DFT results

Task: estimate the r²SCAN+rVV10 result for a wurtzite Al0.67Sc0.33N(0001) thin-film capacitor with its top and bottom Pt(111) electrodes shorted together (8 cation planes thick, ordered alloy with zigzag chains of the rarer cation, at +1% biaxial strain, fcc Pt strained to fit the film, abrupt single-domain model, at the interface that the polarization points away from) (remark: not checked against measurements).
Answer: area-normalised count of contacts from film nitrogen to electrode platinum 10.6 per nm², minimum distance between N in the film and Pt in the electrode 2.09 Å, average N(film)–Pt(electrode) bond length 2.12 Å, area-normalised count of contacts from film scandium to electrode platinum 14.2 per nm², minimum distance between Sc in the film and Pt in the electrode 2.66 Å and average Sc(film)–Pt(electrode) bond length 3.31 Å